DFT results

With r²SCAN, we obtain for amorphous SiOCN with 11% H and one added Ag atom (charge state +1, ground-state site in each structural model, averaged over models) (remark: this method missed its lab check; the glass is a bond-switching model) a distance from Ag to its nearest neighbor of 2.33 Å. Calculations on an extra Ag atom in OSG (SiCOH) with a CH3:Si ratio of 1:3 (charge state +2, ground-state site in each structural model, averaged over models) with r²SCAN (remark: this method missed its lab check; the glass is a bond-switching model) yield a distance from Ag to its nearest neighbor of 2.22 Å.